Calculated properties

| Formula | Case | Method | Remark | Result |
|---|---|---|---|---|
| bare TiN(100) surface | reaction WF6 → WF5* + F* at a full inhibitor layer of acetic acid (bound by AcOH → C2H3O2* + ½ H2; 5.6 per nm²), cell footprint 1.78 nm², gas pressure set to 10 Pa | transition-state theory on optB88-vdW//r2SCAN+rVV10 | not checked against measurements; from a constrained structure, not a true saddle; its electronic state is in doubt; other bonds change too; the adsorbed precursor is ionized, so this holds only at about one per cell; the inhibitors move aside, over an unknown barrier; with estimated vibrations | activation energy for reaction out of the adsorbed state from the Arrhenius equation at 400 °C 0.89 eV; log10 of the first-order rate constant for reaction of the adsorbed species, in s⁻¹, at 400 °C 4.2; lg(rf / s⁻¹) per site, reverse reaction excluded, T = 400 °C -0.6 |
| bare Mo(110) | reaction MoO2Br2 → MoO2Br* + Br* at a full inhibitor layer of bis(dimethylamino)dimethylsilane (bound by SiMe2(NMe2)2 → SiC6H17N2* + ½ H2; 2.0 per nm²), 1.54 nm² cell, gas at 10 Pa | transition-state theory on r2SCAN+rVV10 | not checked against measurements; from a constrained structure, not a true saddle; the adsorbed precursor is ionized, so this holds only at about one per cell; the inhibitors move aside, over an unknown barrier; the rate leaves out the wait in a deeper state, so may be far too fast; the top may be a constrained point on the way into the layer; with estimated vibrations | activation energy for reaction out of the adsorbed state from the Arrhenius equation at 400 °C 0.16 eV; log10 of the forward prefactor in s⁻¹ at 400 °C, with the adsorbed state as the initial state 12.4; log10 of the first-order rate constant for reaction of the adsorbed species, in s⁻¹, at 400 °C 11.1 |
| amorphous SiO2 film surface with an areal OH density of 4.1/nm² | reaction O-H* + MoCl5 → O-MoCl4* + HCl at a full inhibitor layer of 1,3-diisopropylimidazol-2-ylidene (bound by IiPr + H* → C9H17N2*; 0.7 per nm²), cell footprint 1.45 nm², gas pressure set to 10 Pa | transition-state theory on r2SCAN+rVV10 | not checked against measurements; an unconfirmed saddle; one patch of a glass that a learned potential made; the slab has a lower form; with estimated vibrations | activation energy for reaction out of the adsorbed state from the Arrhenius equation at 400 °C 1.91 eV; log10 of the forward prefactor in s⁻¹ at 400 °C, with the adsorbed state as the initial state 13.2; log10 of the first-order rate constant for reaction of the adsorbed species, in s⁻¹, at 400 °C -1.1; decadic logarithm of the reverse reaction rate constant, k in s⁻¹, at 400 °C 3.1; log10 γ (γ = reaction probability per collision) at 400 °C -2.6 |
| bare Ru(0001) surface | reaction Si(nBu)(OH)3 → C4H11O3Si* + H* (by O-H scission; Si(nBu)(OH)3 = butyltrihydroxysilane), cell footprint 1.01 nm², gas pressure set to 10 Pa | transition-state theory on optB88-vdW//r2SCAN+rVV10 | r2SCAN+rVV10 missed its lab check on sticking probabilities; with estimated vibrations | activation energy for reaction out of the adsorbed state from the Arrhenius equation at 250 °C 0.31 eV; log10 of the first-order rate constant for reaction of the adsorbed species, in s⁻¹, at 250 °C 9.8; decadic logarithm of the reverse reaction rate constant, k in s⁻¹, at 250 °C 3.3; log10 γ (γ = reaction probability per collision) at 250 °C 0.0 |
| bare Cu(111) surface | reaction MoF6 → MoF5* + F*, cell footprint 0.88 nm², gas pressure set to 10 Pa | transition-state theory on r2SCAN+rVV10 | this method missed its lab check on sticking probabilities | activation energy for reaction out of the adsorbed state from the Arrhenius equation at 250 °C 0.81 eV; log10 of the forward prefactor in s⁻¹ at 250 °C, with the adsorbed state as the initial state 12.0; log10 of the first-order rate constant for reaction of the adsorbed species, in s⁻¹, at 250 °C 4.2; decadic logarithm of the reverse reaction rate constant, k in s⁻¹, at 250 °C 10.5; lg(rf / s⁻¹) per site, reverse reaction excluded, T = 250 °C 3.9 |
| bare Co(0001) | reaction MoO2Cl2 → MoO2Cl* + Cl* at a full inhibitor layer of acetic acid (bound by AcOH → C2H3O2* + ½ H2; 6.8 per nm²), less one molecule per cell,, 1.47 nm² cell, gas at 10 Pa | transition-state theory on r2SCAN+rVV10 | not checked against measurements; the inhibitors move aside, over an unknown barrier; with estimated vibrations | activation energy for reaction out of the adsorbed state from the Arrhenius equation at 400 °C 0.12 eV; log10 of the forward prefactor in s⁻¹ at 400 °C, with the adsorbed state as the initial state 13.2; log10 of the first-order rate constant for reaction of the adsorbed species, in s⁻¹, at 400 °C 12.3; decadic logarithm of the reverse reaction rate constant, k in s⁻¹, at 400 °C 10.4; lg(rf / s⁻¹) per site, reverse reaction excluded, T = 400 °C 4.2 |
| amorphous Si3N4 with 4.3×10¹⁴ cm⁻² NH2 and 4.3×10¹⁴ cm⁻² NH | reaction N-H* + Ru(EtCp)2 → N-Ru(EtCp)* + EtCpH (Ru(EtCp)2 = bis(ethylcyclopentadienyl)ruthenium) at a full inhibitor layer of HCOOH (bound by HCOOH + NH2* → CHO2* + NH3; 4.3 per nm²), cell footprint 1.16 nm², gas pressure set to 10 Pa | transition-state theory on rev-vdW-DF2//r2SCAN+rVV10 | not checked against measurements; its edge-sharing tetrahedra may be unusually reactive; one patch of a glass that a learned potential made; the slab has a lower form; with estimated vibrations | activation energy for reaction out of the adsorbed state from the Arrhenius equation at 250 °C 2.68 eV; log10 of the first-order rate constant for reaction of the adsorbed species, in s⁻¹, at 250 °C -12.9; decadic logarithm of the reverse reaction rate constant, k in s⁻¹, at 250 °C 5.2; Arrhenius activation energy of the gaseous product's desorption step, 250 °C 1.16 eV; log10(k_des/s⁻¹) of the gaseous product at 250 °C 7.2; log10 γ (γ = reaction probability per collision) at 250 °C -22.8 |
| hydroxylated m-ZrO2(-111) with 4.5 bridging OH/nm² | reaction Ru(dmbd)(CO)3 → RuC9H10O3* (in which its C bonds to the surface's O; Ru(dmbd)(CO)3 = tricarbonyl(2,3-dimethylbutadiene)ruthenium), cell footprint 1.33 nm², gas pressure set to 10 Pa | transition-state theory on optB88-vdW//r2SCAN+rVV10 | r2SCAN+rVV10 missed its lab check on sticking probabilities; with estimated vibrations | activation energy for reaction out of the adsorbed state from the Arrhenius equation at 250 °C 0.95 eV; log10 of the first-order rate constant for reaction of the adsorbed species, in s⁻¹, at 250 °C 1.5; decadic logarithm of the reverse reaction rate constant, k in s⁻¹, at 250 °C 7.0; lg(rf / s⁻¹) per site, reverse reaction excluded, T = 250 °C -3.7 |